compound	case	method	remark	maximum Xe penetration depth (measured from the highest target atom, negative above it) [Å]	closest approach d$_{min}$ of the incident particle to any Pt atom [Å]	largest recoil energy imparted to any one platinum atom of the target [eV]
Pt(111) without adsorbates	one impact of a neutral 14.3 eV Xe atom, 45° off normal, 0 K slab, initial line of flight 0.94 and 1.90 Å from two outermost-layer Pt atoms	r2SCAN molecular dynamics	one trajectory, not a mean	-1.58	2.06	3.36